Calculated properties

- clean Ru(0001) vs. amorphous SiO2 with 4.1 OH/nm², initial uptake of bis(ethylcyclopentadienyl)ruthenium after the inhibitor 1,3-dimethylimidazol-2-ylidene (100 Pa; a full layer wherever it stays), p_precursor = 10 Pa: transition-state theory on optB88-vdW//r2SCAN+rVV10 (no better than guessing on published processes) (remark: r2SCAN+rVV10 missed its lab check on sticking probabilities; first steps on ideal surfaces, not a film's selectivity; one patch of a glass that a learned potential made; the slab has a lower form; this approach missed its lab check on selectivity; uptake on Ru(0001) is rough; uptake on SiO2 is rough) log10 uptake rate on Ru(0001) minus log10 uptake rate on SiO2 at 250 °C -8.2, log10 uptake rate on Ru(0001) minus log10 uptake rate on SiO2 at 350 °C -7.3